Calculated properties

PET-MAD-S 1.6 (machine-learned potential) run on Ti4VMo3C4 (R3m) finished: atomic volume = 12 Å³ per atom
HSEsol run on Ta2WSiC4 (P3m1), +1.6% biaxial strain in the (0001) plane finished: atomic volume = 13 Å³ per atom
PET-OMat-S (machine-learned potential) run on ordered Ga0.25Al0.75N (P-43m), at 20 GPa finished: atomic volume = 10 Å³ per atom
r2SCAN run on ordered Mg0.5Zn0.5 (Cmcm) finished: atomic volume = 18 Å³ per atom
WC run on LaTaSbO (P4/nmm) finished: atomic volume = 21 Å³ per atom
LDA run on LuTlS2 (R-3m) finished: atomic volume = 23 Å³ per atom
r2SCAN+D3(BJ)-ATM run on YInSe3 (Cm) finished: atomic volume = 29 Å³ per atom
PET-OMat-S (machine-learned potential) run on RuAl3 (P-3m1) finished: atomic volume = 15 Å³ per atom